Calculated properties

formula, symmetry, case, functional, remark, result
SiH2I2 on the Co/Si-terminated (100) surface of CoSi at an initial CO coverage of 3.4 nm⁻², -, 1.17 nm² cell, RPBE//rev-vdW-DF2, the same calculation in rev-vdW-DF2 missed its lab check on clean surfaces; an adsorbed state may be short-lived; an adsorbate has partly split; it may split as it lands, adsorption energy penalty vs. the clean surface (positive = weaker binding) 0.12 eV
bimolecular gas-phase exchange MoOCl3 + SiH2Cl2 → MoH(O)Cl2 + SiHCl3, -, -, PBE0-D3(BJ)//ωB97X-D3(BJ), not checked against measurements, H(TS) − H(separated reactants) at 298 K on the doublet (S = 1/2) surface 34.5 kJ/mol
two-atom system of uncharged Ta and Pb in free space, -, lowest electronic state found, scalar-relativistic r2SCAN, -, HOMO level at 1 Å separation -4.82 eV; HOMO level at 1.1 Å separation -4.67 eV; HOMO level at 1.2 Å separation -5.32 eV; HOMO level at 1.3 Å separation -5.07 eV; HOMO level at 1.4 Å separation -4.91 eV; HOMO level at 1.5 Å separation -4.77 eV
rutile SnO2, P42/mnm, "Ga on Sn's site next to interstitial H, charge 0, Cs symmetry", RPBE at r2SCAN's lattice, -, bond length r(H–O) in the defect centre 0.993 Å; H···O distance from the defect H atom to the nearest acceptor it points toward 1.982 Å
c-In2O3, -, "vanadium dopant on an In site, charge +1, spin 1/2, on the In site with 6 O at a mean 2.19 Å, about C2 symmetry, nucleus: In with 6 O at 2.17 to 2.27 Å, 3.78 Å from the atom with the most spin, mean of 2 alike", DFT-HSE06, -, indium-115 quadrupole coupling constant eQV_zz/h 162 MHz; η_EFG 0.48; ∫(ρ↑ − ρ↓) dV over the atom's Voronoi cell 0.000 electrons
gas-phase CO⁺ formation via e⁻ + FeI(CO)3 → FeI(CO)2 + CO⁺ + 2e⁻, -, -, CCSD(T)//ωB97X-D3(BJ), not checked against measurements; some of this molecule's thresholds have a large triples correction; a ground state's spin is unsure, thermodynamic threshold (T = 0 K) 15.11 eV
"hydroxylated hexagonal La2O3(0001), with 10.0 OH per nm²", -, "C atom (in C7H11NZr; bonded to 3 H and N; one of 2 alike) of the adsorbed product of the step O-H* + O-Zr(C5H5)(NMe2)2* → (O)2Zr(C5H5)(NMe2)* + HNMe2 (earlier: ZrCp(NMe2)3 binds at O-H and loses NMe2 as HNMe2), coverage 0.83 per nm²", r2SCAN ΔSCF on r2SCAN+rVV10 geometries, "its lab check passed, but had no case like this; one of several forms of this termination; the surface is metastable, as it has a lower form; the product may have lower forms; a little less sure, as it converged slowly", "C 1s BE (vs. E_vac of the adsorbate-free surface, one-point calibration to experiment) 289.01 eV"
solid C10H24Cl2GeN6 (SMILES CN(C)C(=[N][Ge]([Cl])([Cl])[N]=C(N(C)C)N(C)C)N(C)C), -, "molecular crystal, space group P21/c, 4 formula units per primitive cell", rev-vdW-DF2, "this method missed its lab check on differences between like compounds; probably too high, as the crystal has no thermal expansion or disorder", "ΔS_sub(298 K, 1 bar) 249 J/(mol K)"
amorphous GaZnO_x (Ga/Zn = 1/1), -, "Ga atom (with a share of the trapped electrons; neighbours O at 1.87, 1.88 and 1.95 Å; nearest metal Zn at 2.39 Å; 1.68 Å from the defect) at an O vacancy (charge 0; the missing O was bonded to 2 Ga and 1 Zn; nearest metals Ga at 1.7 Å, Zn at 1.9 Å, Ga at 2.9 Å, Ga at 3.0 Å and Ga at 3.6 Å)", DFT-r2SCAN, a learned potential made the glass; includes a lasting rearrangement of the glass, "gain ΔN_s in sphere-integrated s-state occupation, referenced to the same atom in the defect-free system 0.09"
"hydroxylated α-Al2O3(0001), with 15.3 bridging OH per nm²", -, "Ga atom (bonded to 3 Br, and to O of the surface) of intact adsorbed GaBr3, coverage 0.73 per nm²", HSE06 ΔSCF on r2SCAN+rVV10 geometries, not checked against measurements, Ga 2p3/2 chemical shift referenced to the gallium atom bonded to 3 Br in the free GaBr3 molecule -2.69 eV
Ta(110) (clean surface), -, "surface Ta atom (bonded to 10 Ta, and to 6 C of the adsorbate; 0.2 Å above the adsorbate-free surface's top heavy atom) beside intact adsorbed aniline, coverage 0.81 per nm²", r2SCAN+rVV10, -, shortest Ta–Ta bond length 2.93 Å; maximum Ta–Ta bond length 3.44 Å; smallest r(Ta–C) to the adsorbed species 2.32 Å; d_max(Ta–C) to the adsorbate 2.49 Å
Ti2CN, I41/amd, "K migration by the vacancy mechanism, an ordered alloy, on Ti's site, paired with a vacancy of Ti", RPBE on r2SCAN geometries, not checked against measurements; activation energies built on it missed their lab check, "migration barrier in all three dimensions 4.58 eV; E_saddle,max (solute hops) − E_min (solute–vacancy pair) 2.87 eV"
amorphous Ta3N5 network, -, "reaction Ta-N + H2 → Ta-H + H-N of one molecule with one Ta-N bond, at one 2.15 Å bond picked as typical, with the attacked Ta bonded to 6 N, and the leaving N to 4 Ta at angles of 77°, 103° and 163° to the bond, in the product", r2SCAN+rVV10, a learned potential made the glass; the attacked bond doesn't fully break, d(Ta–N) between the attacked and leaving atoms 2.28 Å; distance between the attacked Ta and the attacking H of the molecule 1.86 Å; H–H separation between the attacking and transferring atoms of the molecule 2.17 Å; d(N_leaving–H_transferred) 1.04 Å
initial complex formed between Ta(OH)3F2 and H2O in the gas phase before protolytic cleavage to Ta(OH)4F and HF, -, singlet, ωB97X-D3(BJ), -, "ΔS(298 K, 1 bar) relative to separated reactants -130.9 J/(mol K); sum of Hirshfeld atomic charges Σq over the fragment from reactant 1 -0.22 e"
bare W(110), -, "ordered monolayer of the phosphonic acid C11H26NO3P (R-PO(OH)2 → RPO3H* + ½ H2, R = 11-aminoundecyl), 4.72 molecules per nm², 1 per cell", rev-vdW-DF2, not checked against measurements, "per-molecule reaction energy ΔE_r (from the uncoated surface and gaseous reactant, ΔE_r < 0 favorable) -3.83 eV; monolayer formation energy per unit area from the uncoated surface and the gas (negative if favourable) -18.1 eV/nm²; work function of the surface without the monolayer 5.07 eV"
aqueous-phase scission of the Si–Si bond in SiH3-SiH3 (a molecular model of silicon) by NH3, -, "3 further explicit waters, etchant at 1 mol/L, direct path with no adduct", ωB97M-V/SMD//B3LYP-D4, this method missed its lab check, "electronic energy of the first intermediate relative to the separated reactants (with the bond broken and a new group on the center) 78.8 kJ/mol; E_el(INT2, bond cleaved, new group on the center) − E_el(separated reactants) 49.1 kJ/mol; electronic energy of the third transition state (2 hydrogen transfers) with respect to the isolated reactants 70.4 kJ/mol"
"Li+Sc co-substituted rocksalt ZnO (cation-site fractions: 4.17% Li, 4.17% Sc)", -, "stress-free, one quasi-random Zn44Li2Sc2O48 cell", DFT-PBEsol, the same calculation in HSE06 missed its lab check, calculated band gap (counting any defect levels) 1.15 eV
a-InGaZnO (In:Ga:Zn = 1:4:1), -, "Ga atom (bonded to 4 O; 3.28 Å from the defect) at an O vacancy (charge 0; the missing O was bonded to 1 In, 1 Ga and 1 Zn; nearest metals Ga at 1.5 Å, In at 1.8 Å, Zn at 2.5 Å, Ga at 3.3 Å and Ga at 3.5 Å)", HSE06 on r2SCAN geometries, such values missed their lab check; a learned potential made the glass, ⁷¹Ga quadrupole coupling C_Q (eQV_zz/h) -20.5 MHz
"monoclinic (P21/c) HfO2 with La on 6.25% of the cation sites and compensating vacancies on 1.56% of the O sites, with the dopants filling adjacent cation planes in turn, normal to the polar phase's b axis", -, "stress-free, Hf30La2O63 cell", r2SCAN+rVV10, not checked against measurements, pseudocubic short-axis length 5.115 Å; intermediate pseudocubic lattice parameter 5.217 Å; maximum pseudocubic lattice parameter 5.270 Å
reaction of H3PO4 with GaF2(H2O)–NHGa(OH)2(H2O) (model compound for GaN) that cleaves the Ga–N linkage in aqueous solution, -, "3 further explicit waters, etchant at 1 mol/L, a path on which the metal first binds the new group", r2SCAN-D4/SMD//B3LYP-D4, "this method missed its lab check; the change with temperature is unreliable; the metal has fewer neighbors than in many solids, so may react far more easily than its film; the metal may hold too few waters; ωB97M-V's barriers on metals are below measured ones; forms with a further bridge, which can be much lower, were left out", "log10 k (Eyring, per bond, k in s⁻¹, 80 °C, 1 M etchant) 3.1; log10 k (Eyring, per bond, k in s⁻¹, 160 °C, 1 M etchant) 4.9"
clean (100) surface of silicon with p(2×2) ordering of buckled dimers, -, "C atom (bonded to 3 H and C; one of 6 alike) of intact adsorbed SiH2(NHtBu)2, coverage 0.42 per nm²", PBEsol ΔSCF on r2SCAN+rVV10 geometries, "its lab check passed, but had no case like this; at best metastable, as a reacted form is lower", "C 1s BE (vs. E_vac of the adsorbate-free surface, one-point calibration to experiment) 289.56 eV"
amorphous SiO2 with 4.1 OH per nm², -, "reaction O-H* + SiH3(NsBu2) → O-SiH3* + HNsBu2 (first ligand exchange; NsBu2 = di-sec-butylamido), 1.45 nm² cell", rev-vdW-DF2//r2SCAN+rVV10, not checked against measurements; one patch of a glass that a learned potential made, "pre-reaction adsorption energy (negative = energetically favorable) -1.04 eV; ΔE from infinitely separated reactants to infinitely separated products -0.66 eV; net energy change from isolated reactants to isolated products at the most favorable site examined -0.79 eV; energy of reaction with all products still adsorbed, relative to the isolated reactants -1.29 eV; desorption energy E_des of the gaseous product 0.63 eV"
"thermal ALD of NiAl on Al-terminated NiAl(100) from Ni(tmeda)Cl2, then Al(CH3)3, then H2", -, "doses: 10 Pa for 2 s then 100 Pa for 10 s then 100 Pa for 10 s, with 5 s purges, tmeda: tetramethylethylenediamine", a mean-field microkinetic model on r2SCAN+rVV10//rev-vdW-DF2 (worse than guessing on published processes), "this model missed its lab check; growth from the precursor alone may be false; the precursor already loosens a ligand as it lands; the model has no sink for the precursor's carbon, so any that stays limits growth; the precursor may be bound too weakly, as this method favours another spin; saturation is unsure, as dense layers rebuild the surface; no growth of NiAl, with solid C favoured; that may be false, as this functional puts deposition too far uphill; not yet steady", net Al atom uptake per ALD cycle at 100 °C 0.0076 atoms/nm²; net Ni atom uptake per ALD cycle at 100 °C 0.020 atoms/nm²
amorphous InZnO_x (In/Zn = 1/3), -, "Zn atom (bonded to 4 O and 1 H; to 4 O without the defect; 1.87 Å from the defect) at an O vacancy holding one H (charge -1; as H on metal; the missing O was bonded to 2 In and 1 Zn; nearest metals Zn at 1.9 Å, In at 2.1 Å, In at 2.2 Å, Zn at 2.6 Å and Zn at 2.9 Å)", LAK on r2SCAN geometries, "such values missed their lab check; a learned potential made the glass; it may ionize in a larger cell; metals trap two of the electrons, and in HSE06 such forms are almost never as stable as charge +1", ⁶⁷Zn NMR quadrupolar coupling parameter C_Q -18.1 MHz
layered hexagonal (held flat) AlN with O on 6.25% of the anion sites and compensating vacancies on 2.08% of the cation sites, -, "clamped to the wurtzite phase's (0001) plane at -2% biaxial strain, Al47N45O3 cell", HSE06 on r2SCAN+rVV10 geometries, not checked against measurements, energy relative to the wz film 562.1 meV per formula unit
amorphous Ga-Zn oxide (Ga:Zn = 2:1), -, "O atom (bonded to 2 Ga and 1 Zn at 1.80 to 1.96 Å), defect-free, quenched sample 7", HSE06 on r2SCAN geometries, such values missed their lab check; a learned potential made the glass, ¹⁷O quadrupole coupling constant (C_Q) 4.36 MHz
a-InGaZnO (In:Ga:Zn = 2:1:3), -, "O atom (of a hydroxyl; neighbours Zn at 2.05 Å (which has 4 O), In at 2.16 Å (5 O), In at 2.51 Å (6 O); H at 0.988 Å; 0.99 Å from the defect) at two interstitial H from a split H2 (charge 0; as one H on metal and a hydroxyl; the metals nearest to either H are Zn at 1.7 Å, Zn at 1.8 Å, Zn at 2.2 Å, In at 2.6 Å and In at 2.8 Å)", HSE06 ΔSCF on r2SCAN geometries, a learned potential made the glass, XPS chemical shift ΔE_b of the O 1s level relative to its mean in the defect-free film 1.54 eV
OsAl, Pm-3m, "Pt migration by the vacancy mechanism, on Al's site, paired with a vacancy of Al", PBEsol on r2SCAN geometries, "the same calculation in r2SCAN missed its lab check; a lower, disordered structure isn't counted; an upper bound", E_a for diffusion at constant c_v 3.63 eV
SiH2Cl2* on Si-terminated IrSi(011) (b < a < c) at a preadsorbed F coverage of 10.2 nm⁻², -, 1.57 nm² cell, r2SCAN+rVV10//rev-vdW-DF2, the same calculation in rev-vdW-DF2 missed its lab check on clean surfaces; the surface itself rearranges; the layer rearranges into a lower form than its reference; an adsorbed state may be short-lived; it may split as it lands; the layer has a lower arrangement that the search missed; the search may have missed a lower arrangement of the layer; may include a further rebuilding of the surface, E_ads (negative if bound) -0.19 eV
B2H6 adsorbed on bare Al(111), -, "coverage 0.91 per nm², intact", r2SCAN+rVV10, -, "d_min(H_ads···Al_surf), nonbonded 3.13 Å; largest adsorption-induced change in B-H bond length 0.004 Å"
F_O defect in a-In-Ga-Zn-O with a cation ratio of In:Ga:Zn = 3:1:2, -, "at an O site originally bonded to Ga at 1.80 Å, In at 2.07 Å, In at 2.24 Å", HSE06 (relaxed in HSE06), a learned potential made the glass; not checked against measurements; one site in one model, "Fermi level, counted upwards from the conduction band minimum, at which the ion takes two electrons and parts into a neutral O vacancy and a distant ion (charge +1) 0.37 eV"
CH2 adsorbed on Rh(111) already carrying 3.0 CH2CHCH2 adsorbates per square nanometre, -, 1.01 nm² cell, optB88-vdW//rev-vdW-DF2, the same calculation in rev-vdW-DF2 missed its lab check on clean surfaces, formation energy relative to CH4(g) and H2(g) 0.90 eV; adsorption energy penalty vs. the clean surface (positive = weaker binding) 0.15 eV